1. h-BN-like AlN with 8.33% Fe substitution on the cation sublattice, layers constrained to be planar, stress-free, one quasi-random Al44Fe4N48 cell: HSE06 on r²SCAN+rVV10 geometries (remark: not checked against measurements) highest occupied level relative to that of the wurtzite phase, aligned at the anions 0.69 eV, CBM offset from the wurtzite phase with alignment at the anions -0.31 eV
2. rock-salt phase of Al0.67Sc0.33N containing 2.08 at.% Zn (cation basis) and 2.08 at.% O (anion basis), stress-free, one quasi-random Al31Sc16ZnN47O cell: HSE06 on r²SCAN+rVV10 geometries (remark: not checked against measurements) highest occupied level relative to that of the wurtzite phase, aligned at the anions 0.92 eV, CBM offset from the wurtzite phase with alignment at the anions -0.87 eV